| crystal | case | theory | remark | quadrupole coupling C_Q of ¹⁷O [MHz] | field-gradient asymmetry η |
|---|---|---|---|---|---|
| low-density amorphous structure of InGaZnO4 at 5.53 grams per cubic centimetre | O atom (neighbours Ga at 1.85 Å (which has 4 O), Ga at 1.88 Å (4 O), Zn at 2.05 Å (5 O); 2.61 Å from the defect) at interstitial H (charge -1; as H on metal; nearest metals Ga at 1.7 Å, Ga at 2.0 Å, Zn at 2.9 Å, Ga at 2.9 Å and Ga at 3.4 Å) | DFT-r2SCAN | such values missed their lab check; a learned potential made the glass; usually not the lowest form at this charge; includes a lasting rearrangement of the glass | 4.40 | 0.45 |